First-principles data

We ran DFT (r2SCAN) on Mn$_2$Co$_8$Al$_3$In$_3$ intermetallic [No. 6] and found that its ρ$_{calc}$ is 8.101 g/cc, its average distance from each atom to its closest neighbor is 2.468 angstrom, its unit cell dimension a is 7.218 angstrom, its b-axis lattice constant is 4.149 angstrom, its length of lattice vector c is 7.308 angstrom and its ∠(a, c) of the conventional cell is 109.5 deg. We ran hybrid DFT (HSE06) on Sb$_2$Si$_2$O$_7$ [No. 12] and found that its ρ$_{calc}$ is 4.561 g/cc, its average distance from each atom to its closest neighbor is 1.720 angstrom, its unit cell dimension a is 6.930 angstrom, its b-axis lattice constant is 9.557 angstrom, its length of lattice vector c is 4.579 angstrom and its ∠(a, c) of the conventional cell is 98.74 deg. When Nb$_4$IrRhAl$_6$ intermetallic [No. 164] is calculated with DFT (r2SCAN), the ρ$_{calc}$ is 7.445 g/cc, the average distance from each atom to its closest neighbor is 2.600 angstrom, the unit cell dimension a is 5.186 angstrom, the length of lattice vector c is 7.934 angstrom, the mean bond length at the Ir site for 6-fold coordination is 2.511 angstrom and the mean bond length at the Rh site for 6-fold coordination is 2.489 angstrom. When Mg$_3$ZnCd$_2$Se$_3$Te$_3$ [No. 8] is calculated with DFT-PBEsol, the ρ$_{calc}$ is 4.659 g/cc, the average distance from each atom to its closest neighbor is 2.587 angstrom, the unit cell dimension a is 7.557 angstrom, the b-axis lattice constant is 13.10 angstrom, the length of lattice vector c is 7.509 angstrom and the ∠(a, c) of the conventional cell is 109.5 deg. We ran DFT-PBEsol on TeSe$_3$O$_8$ [No. 5] and found that its ρ$_{calc}$ is 4.862 g/cc, its average distance from each atom to its closest neighbor is 1.752 angstrom, its unit cell dimension a is 6.985 angstrom, its b-axis lattice constant is 6.826 angstrom, its length of lattice vector c is 7.059 angstrom and its ∠(a, c) of the conventional cell is 91.80 deg. When Ga$_2$In$_3$BAsSb$_5$ [No. 25] is calculated with DFT (r2SCAN), the ρ$_{calc}$ is 5.645 g/cc, the average distance from each atom to its closest neighbor is 2.544 angstrom, the unit cell dimension a is 4.307 angstrom, the b-axis lattice constant is 12.92 angstrom, the length of lattice vector c is 6.230 angstrom and the mean bond length at the B site for 4-fold coordination is 2.402 angstrom. When Eu$_4$Zn$_7$CuGa$_8$ intermetallic [No. 121] is calculated with DFT-PBEsol (remark: not the ground state), the ρ$_{calc}$ is 7.609 g/cc, the average distance from each atom to its closest neighbor is 2.619 angstrom, the mean bond length at the Cu site for 4-fold coordination is 2.454 angstrom and the mean bond length at the Zn site for 4-fold coordination is 2.521 angstrom. When Ta$_3$Nb$_5$W$_6$ intermetallic [No. 38] is calculated with DFT (r2SCAN), the ρ$_{calc}$ is 14.72 g/cc, the average distance from each atom to its closest neighbor is 2.780 angstrom, the unit cell dimension a is 4.558 angstrom, the b-axis lattice constant is 4.559 angstrom, the length of lattice vector c is 22.91 angstrom and the mean bond length at the Ta site for 14-fold coordination is 3.003 angstrom. We ran DFT (r2SCAN) on Ta$_2$V$_6$Pd intermetallic [No. 71] and found that its ρ$_{calc}$ is 9.888 g/cc, its average distance from each atom to its closest neighbor is 2.600 angstrom, its unit cell dimension a is 3.113 angstrom, its b-axis lattice constant is 9.133 angstrom, its length of lattice vector c is 9.145 angstrom and its mean bond length at the Ta site for 8-fold coordination is 2.715 angstrom. When MgHgZn$_6$S$_4$Te$_4$ [No. 6] is calculated with DFT-PBEsol, the ρ$_{calc}$ is 5.296 g/cc, the average distance from each atom to its closest neighbor is 2.449 angstrom, the unit cell dimension a is 7.057 angstrom, the b-axis lattice constant is 4.086 angstrom, the length of lattice vector c is 13.86 angstrom and the ∠(a, c) of the conventional cell is 99.82 deg. When CaCd3Zn2N2As2 [Pm] is calculated with DFT (r2SCAN), the ρ$_{calc}$ is 6.246 g/cc, the average distance from each atom to its closest neighbor is 2.207 angstrom, the unit cell dimension a is 6.718 angstrom, the b-axis lattice constant is 3.746 angstrom, the length of lattice vector c is 7.609 angstrom and the ∠(a, c) of the conventional cell is 107.8 deg. When CsK$_5$H$_4$F$_2$ [No. 12] is calculated with hybrid DFT (HSE06), the ρ$_{calc}$ is 2.241 g/cc, the average distance from each atom to its closest neighbor is 2.754 angstrom, the unit cell dimension a is 6.952 angstrom, the b-axis lattice constant is 12.06 angstrom, the length of lattice vector c is 6.935 angstrom and the ∠(a, c) of the conventional cell is 109.3 deg. We ran DFT (r2SCAN) on Ba$_2$SrFe$_2$PbO$_9$ [No. 164] and found that its ρ$_{calc}$ is 7.004 g/cc, its average distance from each atom to its closest neighbor is 2.120 angstrom, its unit cell dimension a is 5.679 angstrom, its length of lattice vector c is 7.005 angstrom, its mean bond length at the Ba site for 12-fold coordination is 2.869 angstrom and its mean bond length at the Sr site for 12-fold coordination is 2.806 angstrom. When Mn$_3$CuO$_4$ (manganese copper oxide) [No. 69] is calculated with DFT (r2SCAN), the ρ$_{calc}$ is 5.375 g/cc, the average distance from each atom to its closest neighbor is 1.941 angstrom, the unit cell dimension a is 5.730 angstrom, the b-axis lattice constant is 6.099 angstrom, the length of lattice vector c is 10.34 angstrom and the mean bond length at the Cu site for 4-fold coordination is 2.086 angstrom. We ran HSE06+D3 on Pb$_2$TiRuO$_6$ (lead titanium ruthenium oxide) [No. 6] and found that its ρ$_{calc}$ is 7.987 g/cc, its average distance from each atom to its closest neighbor is 1.995 angstrom, its unit cell dimension a is 6.740 angstrom, its b-axis lattice constant is 3.133 angstrom, its length of lattice vector c is 7.114 angstrom and its ∠(a, c) of the conventional cell is 114.2 deg. We ran DFT (r2SCAN) on RuCu6Ni2 [Immm] and found that its ρ$_{calc}$ is 9.550 g/cc, its average distance from each atom to its closest neighbor is 2.472 angstrom, its unit cell dimension a is 3.663 angstrom, its b-axis lattice constant is 7.475 angstrom, its length of lattice vector c is 7.617 angstrom and its mean bond length at the Ni site for 12-fold coordination is 2.531 angstrom. When Cd8TeSe4S3 [P3m1] is calculated with DFT (r2SCAN), the ρ$_{calc}$ is 5.280 g/cc, the average distance from each atom to its closest neighbor is 2.604 angstrom, the unit cell dimension a is 8.622 angstrom, the length of lattice vector c is 7.030 angstrom, the mean bond length at the S site for 4-fold coordination is 2.571 angstrom and the mean bond length at the Te site for 4-fold coordination is 2.801 angstrom. When AgAu3Cu2Ga4 [Amm2] is calculated with DFT (r2SCAN), the ρ$_{calc}$ is 11.48 g/cc, the average distance from each atom to its closest neighbor is 2.548 angstrom, the unit cell dimension a is 4.904 angstrom, the b-axis lattice constant is 4.906 angstrom, the length of lattice vector c is 13.28 angstrom and the mean bond length at the Ag site for 10-fold coordination is 2.800 angstrom. Experiment gives MgGa2O4 (Fd-3m) a density of 5.298 g/cm³ (spinel, X-ray density) and a = 8.28 Å (partly inverse spinel, inversion parameter 0.33). We ran DFT (r2SCAN) on spinel MgGa$_2$O$_4$ and found that its ρ$_{calc}$ is 5.195 g/cc, its average distance from each atom to its closest neighbor is 1.977 angstrom, its unit cell dimension a is 8.351 angstrom and its mean bond length at the Ga site for 6-fold coordination is 2.000 angstrom. When TiNb$_5$Co$_4$Ni$_2$ intermetallic [No. 44] is calculated with DFT (r2SCAN), the ρ$_{calc}$ is 8.676 g/cc, the average distance from each atom to its closest neighbor is 2.499 angstrom, the unit cell dimension a is 4.196 angstrom, the b-axis lattice constant is 12.01 angstrom, the length of lattice vector c is 6.577 angstrom and the mean bond length at the Co site for 13-fold coordination is 2.732 angstrom. When Cu$_2$Ag$_2$TiTe$_4$ (copper silver titanium telluride) [No. 5] is calculated with hybrid DFT (HSE06), the ρ$_{calc}$ is 6.212 g/cc, the average distance from each atom to its closest neighbor is 2.620 angstrom, the unit cell dimension a is 8.662 angstrom, the b-axis lattice constant is 12.37 angstrom, the length of lattice vector c is 6.105 angstrom and the ∠(a, c) of the conventional cell is 132.6 deg. We ran DFT (r2SCAN) on SiGeC$_3$ [No. 8] and found that its ρ$_{calc}$ is 4.472 g/cc, its average distance from each atom to its closest neighbor is 1.729 angstrom, its unit cell dimension a is 10.25 angstrom, its b-axis lattice constant is 3.038 angstrom, its length of lattice vector c is 7.481 angstrom and its ∠(a, c) of the conventional cell is 119.3 deg. When AgAl$_5$Se$_8$ (silver aluminum selenide) [No. 111] is calculated with DFT (r2SCAN), the ρ$_{calc}$ is 4.153 g/cc, the average distance from each atom to its closest neighbor is 2.398 angstrom, the unit cell dimension a is 5.465 angstrom, the length of lattice vector c is 11.71 angstrom and the mean bond length at the Al site for 4-fold coordination is 2.411 angstrom. When HfZrVTeSe5 [P1] is calculated with r2SCAN+D3(BJ), the ρ$_{calc}$ is 6.287 g/cc, the average distance from each atom to its closest neighbor is 2.600 angstrom, the unit cell dimension a is 6.394 angstrom, the b-axis lattice constant is 6.395 angstrom, the length of lattice vector c is 7.259 angstrom and the mean bond length at the Te site for 3-fold coordination is 2.845 angstrom. When Pt$_2$Pd$_{10}$AsP [No. 139] is calculated with DFT (r2SCAN), the ρ$_{calc}$ is 12.02 g/cc, the average distance from each atom to its closest neighbor is 2.520 angstrom, the unit cell dimension a is 5.567 angstrom, the length of lattice vector c is 13.90 angstrom, the mean bond length at the As site for 8-fold coordination is 2.467 angstrom and the mean bond length at the P site for 8-fold coordination is 2.409 angstrom. When SnSe2 (trigonal, P-3m1) is measured, the density is 6.01 g/cm³. We ran DFT-PBEsol on SnSe$_2$ (tin selenide) [No. 43] and found that its ρ$_{calc}$ is 4.571 g/cc, its average distance from each atom to its closest neighbor is 2.545 angstrom, its unit cell dimension a is 13.26 angstrom, its b-axis lattice constant is 24.80 angstrom, its length of lattice vector c is 7.339 angstrom and its mean bond length at the Sn site for 4-fold coordination is 2.548 angstrom. When GaIn$_5$P$_3$Sb$_3$ [No. 25] is calculated with DFT (r2SCAN), the ρ$_{calc}$ is 5.226 g/cc, the average distance from each atom to its closest neighbor is 2.592 angstrom, the unit cell dimension a is 4.347 angstrom, the b-axis lattice constant is 13.09 angstrom, the length of lattice vector c is 6.152 angstrom and the mean bond length at the In site for 4-fold coordination is 2.676 angstrom. When Sr$_2$Ni$_2$SbAsN [No. 1] is calculated with DFT (r2SCAN), the ρ$_{calc}$ is 5.863 g/cc, the average distance from each atom to its closest neighbor is 2.233 angstrom, the mean bond length at the As site for 3-fold coordination is 2.383 angstrom and the mean bond length at the Sb site for 3-fold coordination is 2.532 angstrom. When Hf2Ta2TeSe [Imma] is calculated with r2SCAN+D3(BJ), the ρ$_{calc}$ is 11.74 g/cc, the average distance from each atom to its closest neighbor is 2.779 angstrom, the unit cell dimension a is 4.989 angstrom, the b-axis lattice constant is 4.994 angstrom, the length of lattice vector c is 21.01 angstrom and the mean bond length at the Se site for 5-fold coordination is 2.725 angstrom. When In$_4$AlGaTe$_2$Se$_4$ [No. 8] is calculated with HSE06+D3, the ρ$_{calc}$ is 5.107 g/cc, the average distance from each atom to its closest neighbor is 2.618 angstrom, the unit cell dimension a is 20.98 angstrom, the b-axis lattice constant is 4.034 angstrom, the length of lattice vector c is 8.980 angstrom and the ∠(a, c) of the conventional cell is 105.4 deg. When AuAg$_2$Sn$_2$ intermetallic [No. 107] is calculated with DFT (r2SCAN), the ρ$_{calc}$ is 10.07 g/cc, the average distance from each atom to its closest neighbor is 2.904 angstrom and the mean bond length at the Sn site for 10-fold coordination is 3.225 angstrom. We ran DFT (r2SCAN) on Ca$_8$MgZn$_5$ intermetallic [No. 38] and found that its ρ$_{calc}$ is 2.800 g/cc, its average distance from each atom to its closest neighbor is 3.065 angstrom, its unit cell dimension a is 5.163 angstrom, its b-axis lattice constant is 5.167 angstrom, its length of lattice vector c is 29.87 angstrom and its mean bond length at the Mg site for 12-fold coordination is 3.239 angstrom.